Calculated properties

Compound, Symmetry, Case, Theory, Cell volume per atom [A^3/atom]
monoclinic FeTi2P2Cl2, Cm, -, PET-OMat-S (machine-learned potential), 19.3
orthorhombic Y4HfZrO10, Amm2, +1.5% biaxial strain in the (100) plane, SevenNet-0 (machine-learned potential), 16.3
rhombohedral TiBiCo2O6, R3, -, DFT (PBEsol), 10.6
Fe3NiB4, Pm, +1.6% biaxial strain in the (010) plane, PET-OMat-S (machine-learned potential), 8.1